Calculated properties

compound & symmetry & case & functional & remark & result \\
\hline
IGZO & #10 & Va$_{O}$–N$_{O}$ center, cation-ordered, O sites with 2 Ga + 2 Zn (mean 2.03 Å) and 3 In + 1 Zn (mean 2.12 Å) neighbours, moment 0 μB in charge state +3 and 1 μB in charge state +2 & HSE06 & one charge is never the lowest (negative U); the pair isn't bound at some charges; an unsure charge correction & ΔQ in the one-dimensional configuration coordinate diagram (+3/+2) 9.90 amu^½ Å; maximum atomic displacement between charge states +3 and +2 1.61 Å \\
low quartz (silica) & - & O$_{i}$–As$_{Si}$ center, charge state -1 & r²SCAN & - & Bader atomic charge at a single O site (distance to defect centre: 0.9 Å) -1.37 e; Bader atomic charge at a single O site (distance to defect centre: 1.8 Å) -1.27 e; O Bader charge averaged over 2 atoms located 2.0 Å from the center of the defect -1.39 e; Bader atomic charge at a single Si site (distance to defect centre: 2.1 Å) 3.22 e; Bader atomic charge at a single O site (distance to defect centre: 2.7 Å) -1.41 e; Bader atomic charge at a single Si site (distance to defect centre: 2.8 Å) 3.23 e \\